DFT (r2SCAN) gives the (110) surface of Zr3TaSi2 in Fmm2, orthorhombic (9.0 Å film) a theoretical band gap of 0.0 eV.

Measurements on bulk In2Te3 (sphalerite, high-temperature, F-43m) find a band gap of 1.0 eV (298 K, approximate). r²SCAN+D3(BJ) gives an isolated sheet of Bi2Te3-type indium(III) telluride (1 layer) a theoretical band gap of 0.0 eV.

HSE12s predicts that the (001) surface of Sc3Au2Ga4 in C2/m, monoclinic (21.9 Å film) has a theoretical band gap of 0.0 eV.

r²SCAN+SOC predicts that the (11-20) surface of LaPd2Ga in R-3m (4.4 Å film) has a theoretical band gap of 0.0 eV.

evGW0@r²SCAN predicts that ordered In0.375Ga0.625P0.5As0.5 in Cm, monoclinic has a theoretical band gap of 1.3 eV.

HSE12s gives a (10-10) film of CoAuSn4 (about 8 Å thick ({211} on the underlying cubic axes)) a theoretical band gap of 0.0 eV.

HSEsol gives the (010) surface of FeNi5 in Cmmm (20.8 Å film) a theoretical band gap of 0.0 eV.

r²SCAN+SOC gives B19 TiPt in Pmma, orthorhombic a theoretical band gap of 0.0 eV.

hybrid DFT (HSE06) gives the (010) surface of Cu2CdGeSSe3 in Cm, monoclinic (12.0 Å film) a theoretical band gap of 1.6 eV.

r²SCAN+SOC predicts that the (110) surface of V9Mo2 in C2/m, monoclinic (7.9 Å film) has a theoretical band gap of 0.0 eV.

hybrid DFT (HSE06) predicts that KCuFCl2 in I4/mcm, tetragonal has a theoretical band gap of 0.0 eV.

HISS predicts that IrNiCu2Ag3 in Cm, monoclinic has a theoretical band gap of 0.0 eV.

DFT (r2SCAN) predicts that the (110) surface of Ag7Cu in P4/mmm, tetragonal (6.1 Å film) has a theoretical band gap of 0.0 eV.

hybrid DFT (HSE06) predicts that the (010) surface of ordered In0.5Al0.5Se in P-1, triclinic (15.1 Å film) has a theoretical band gap of 1.4 eV.

DFT (r2SCAN) gives the (110) surface of FeCoAl2 in Fm-3m (10.0 Å film) a theoretical band gap of 0.0 eV.

hybrid DFT (HSE06) gives the (110) surface of ZrCuGa in F-43m (6.3 Å film) a theoretical band gap of 0.0 eV.

In experiments on TaB (Cmcm), the band gap is 0 eV (a metal, no gap). BEEF-vdW predicts that tantalum monoboride (TaB) in Cmcm, orthorhombic has a theoretical band gap of 0.0 eV.

DFT (r2SCAN) predicts that the (11-20) surface of ordered Sn0.5Ge0.5Se0.5Te0.5 in R3m, rhombohedral (8.4 Å film) has a theoretical band gap of 0.9 eV.

hybrid DFT (HSE06) predicts that a (100)-cut slab of Ta4W (about 7 Å thick ({210} on the underlying cubic axes), with Nb for the outermost Ta) has a theoretical band gap of 0.0 eV.

HISS+SOC predicts that the (110) surface of AuCu2 in I4/mmm, tetragonal (10.8 Å film) has a theoretical band gap of 0.0 eV.

hybrid DFT (HSE06) gives the (110) surface of TiNb2Mo in Fm-3m, cubic (4.5 Å film) a theoretical band gap of 0.0 eV.

DFT (PBEsol) predicts that LaPtGeSi in P21/m, monoclinic (remark: doubtful: it relaxed to a cell whose proportions differ from the given one's by over 8%) has a theoretical band gap of 0.0 eV.

PBEsol+D3(BJ) predicts that Sr2CaPbSe4 in P2/m, monoclinic has a theoretical band gap of 2.1 eV.

hybrid DFT (HSE06) predicts that ordered KSn2Se0.5S3.5 in P1, triclinic has a theoretical band gap of 2.6 eV.

hybrid DFT (HSE06) gives Fe4Co4Pt in Imm2, orthorhombic a theoretical band gap of 0.0 eV.

As measured, SnO2 (P42/mnm) has a band gap of 3.54 eV. hybrid DFT (HSE06) predicts that rutile SnO2 in P42/mnm has a theoretical band gap of 2.9 eV.

HISS predicts that a (100)-cut slab of MgLaIrGe2 (about 12 Å thick, with Y for the outermost La) has a theoretical band gap of 0.0 eV.

DFT (LDA) gives the (110) surface of TiTaCo2 in P4/mmm (8.0 Å film) a theoretical band gap of 0.0 eV.

hybrid DFT (HSE06) predicts that ScNbN2 in P63/mmc has a theoretical band gap of 0.5 eV.

r²SCAN+D3(BJ) predicts that ordered TiS1.5Te0.25Se0.25 in Cm, monoclinic has a theoretical band gap of 0.0 eV.

hybrid DFT (HSE06) predicts that the (110) surface of CaZn in Pm-3m, cubic (10.2 Å film) has a theoretical band gap of 0.0 eV.

hybrid DFT (HSE06) gives the (100) surface of ordered Cd0.8Hg0.2Se0.2Te0.8 in Imm2, orthorhombic (6.8 Å film) a theoretical band gap of 2.0 eV.